DFT results

Experiment gives NiSb2 (Pnnm) a formation enthalpy of -74.1 kJ/mol, or -0.256 eV/atom (ε). PBE predicts that NiSb2 [Pnnm] has an E<sub>f</sub> of -0.20 eV atom⁻¹.

r²SCAN+U predicts that YTiF<sub>6</sub> [Immm] has a total magnetic moment per atom of 0.12 Bohr magnetons per atom.